Computed values

* InAs (indium monoarsenide) in F-43m, no. 216, under a constant hydrostatic pressure of 4 GPa, in tension along [111], other stresses relaxed, stress and strain counted from the hydrostatic state: r2SCAN meta-GGA d(In–As) of the most stretched bond at tensile strain ε = 0% 2.593 Å, d(In–As) of the most stretched bond at tensile strain ε = 1% 2.603 Å, d(In–As) of the most stretched bond at tensile strain ε = 2.5% 2.619 Å, d(In–As) of the most stretched bond at tensile strain ε = 5% 2.649 Å, d(In–As) of the most stretched bond at tensile strain ε = 7.5% 2.685 Å, d(In–As) of the most stretched bond at tensile strain ε = 10% 2.728 Å